First-principles data

Formula  Symmetry  Method  Enthalpy of formation [eV per atom]
Ru3Co2Ni  P3m1  MACE-MPA-0 (machine-learned potential)  0.1